formula & symmetry & theory & remark & result \\
\hline
LiZnPO4 & I-4, tetragonal & r2SCAN & - & hole mass (harmonic mean over directions) 2.795 m_e \\
Ca2Ga2Al2Se7S & Pm, monoclinic & r²SCAN+rVV10 & doubtful & hole mass (harmonic mean over directions) 1.101 m_e \\
Rb2Li2OBr2 & I4/mmm, tetragonal & vdW-DF2 & doubtful & hole mass (harmonic mean over directions) 6.115 m_e \\
HgGaF4 & P-1, triclinic & rVV10 & doubtful & hole mass (harmonic mean over directions) 1.353 m_e \\
CsSbTe2 & R3m, rhombohedral & OFR2 & doubtful & hole mass (harmonic mean over directions) 1.415 m_e \\
Hf3S4Se2 & P3m1 & LDA & - & hole mass (harmonic mean over directions) 0.274 m_e \\
LaAu2InO4 & P-3m1, trigonal & r²SCAN+D3(BJ)-ATM & doubtful & hole mass (harmonic mean over directions) 0.728 m_e \\
CsBrF2 & P63/mmc & PBEsol & doubtful & hole mass (harmonic mean over directions) 3.240 m_e \\
POBr & P4/nmm, tetragonal & LDA & - & hole mass (harmonic mean over directions) 0.540 m_e \\
Li2MgZnSb2 & P-4m2, tetragonal & LDA & - & hole mass (harmonic mean over directions) 0.168 m_e \\
Ba2Cu2O3 & C2/m & r²SCAN+D4 & doubtful & hole mass (harmonic mean over directions) 3.941 m_e \\
Pb2Cd2SSe3 & R3m, rhombohedral & r2SCAN & - & hole mass (harmonic mean over directions) 0.444 m_e \\
Sr2AsBr & R-3m, rhombohedral & WC & - & hole mass (harmonic mean over directions) 0.541 m_e; shear modulus (Hill average) 19.97 GPa; Young's modulus (Hill average) 49.72 GPa; elastic constant C11 65.30 GPa; elastic constant C12 19.27 GPa \\
FrKI2 & R-3m, rhombohedral & PBEsol & - & hole mass (harmonic mean over directions) 1.040 m_e; shear modulus (Hill average) 4.96 GPa; Young's modulus (Hill average) 12.91 GPa; elastic constant C11 16.52 GPa; elastic constant C12 6.02 GPa \\
Ga3Al3TeSe2S3 & P31m, trigonal & r²SCAN+D3(BJ) & - & hole mass (harmonic mean over directions) 0.514 m_e; highest zone-centre vibration of the computed cell 427.2 cm⁻¹; energy of mixing from GaAlTeS and GaAlSeS in the P3m1 structure -1.438 meV/atom \\
LiTaOsGe & F-43m, cubic & LDA & - & hole mass (harmonic mean over directions) 0.466 m_e \\
CsTlAg2Br3Cl & P1, triclinic & SOGGA & - & hole mass (harmonic mean over directions) 0.864 m_e \\
NaSrTlCl6 & P312 & LDA & doubtful & hole mass (harmonic mean over directions) 1.725 m_e \\
Pb2MgS3 & P-3m1, trigonal & WC & - & hole mass (harmonic mean over directions) 0.234 m_e \\
CsRb3Se2 & P-4m2, tetragonal & PBEsol & - & hole mass (harmonic mean over directions) 1.996 m_e; shear modulus (Hill average) 6.34 GPa; Young's modulus (Hill average) 16.65 GPa; elastic constant C11 23.13 GPa; elastic constant C12 12.10 GPa \\
LiHfPtAl & F-43m, cubic & WC & - & hole mass (harmonic mean over directions) 0.784 m_e \\
NaAuICl & R3m & LDA & - & hole mass (harmonic mean over directions) 1.234 m_e \\
Fr2Tl2I3Br & Pm & HSE06 & doubtful & hole mass (harmonic mean over directions) 1.163 m_e \\
Li2BaGeSe2S2 & Fmm2, orthorhombic & EV93 & - & hole mass (harmonic mean over directions) 1.007 m_e \\